Computed values

GGA-PBEsol run on tetragonal TlKCl4(001) surface in I41/a, 7.5-Å-thick slab finished: E_vac − E_VBM = 7.7 eV
CAM-B3LYP run on monoclinic wolframite-type copper(II) tungstate (remark: not the ground state; doubtful) finished: calculated max. energy gap near EF = 6.080 eV; vs observed: CuWO4 (phase not stated): band gap 2.3 eV (approximate, n-type)
GGA-PBEsol run on triclinic Zn11PdCa in P-1, Al substituting for Zn (Al_Zn) (next to 1 Ca, 1 Pd and 12 Zn), 1 out of 22 finished: electronic DOS in a window of about ±0.4 eV centered on the Fermi energy = 0.317 states/eV per atom
PBEsol+DMFT run on cubic GaAlNb6 in Pm-3 finished: largest paramagnetic-state d-shell local moment at long times = 0.179 μ_B, instantaneous d-shell moment (maximum over sites) = 1.739 μ_B, quasiparticle mass enhancement 1/Z = 1.131